* Ga3PAsSb [Imm2], +2.4% uniaxial strain along [001], other dimensions held: GLLB-SC harmonic mean of the directional hole effective masses 0.087 m₀
* α-CsSnBr3: PBEsol calculated lowest direct band-gap energy E_dir 0.257 eV
* YReRu2Si2 [Cmmm, No. 65], +2% [100] uniaxial strain: SevenNet-0 (machine-learned potential) volume 17 Å3/atom
* VMoN2 [P-6m2], -0.5% biaxial strain in the (0001) plane: PBE density of states within about 0.2 eV of the Fermi energy 0.513 states/eV per atom
* RbTlMg2F6 [P4/mmm, No. 123]: PBE (remark: doubtful) harmonic mean of the directional hole effective masses 1.410 m₀
* ZrSnTe4, two-dimensional (2D) nanosheet, biaxially strained in plane by -2%: PBE electron work function 5.1 eV
* InGa3N3As [P3m1, No. 156], -1.2% [0001] uniaxial strain: PBEsol volume 15 Å3/atom
* Pb2HfGeN4 [Cm, No. 8], +3% [100] uniaxial strain: PBE a 10.06 angstrom, lattice constant b 5.969 angstrom, c-axis lattice parameter 5.452 angstrom, density 8.779 g/cc, mean nearest-neighbour distance 2.037 angstrom, shortest Hf–neighbor distance in the first coordination shell 2.031 angstrom
* Heusler MnPd2Ge [Fm-3m], -1.5% biaxial strain in the (001) plane: PBEsol net spin moment 1.0 Bohr magnetons per atom [experimental value: unstrained MnPd2Ge (Fm-3m): saturation moment per atom 0.8 μB]
* CdZnSi [P-6m2]: PBE volume 19 Å3/atom
* Cu6AuSn [P4/mmm, No. 123]: r2SCAN volume 14 Å3/atom
* Mn3Ir [P63/mmc, No. 194], -2.25% [1-100] uniaxial strain: r²SCAN+rVV10 density of states within about 0.2 eV of the Fermi energy 1.018 states/eV per atom, strain energy 7.962 meV atom⁻¹, axial stress under uniaxial loading (tensile positive) -10.26 GPa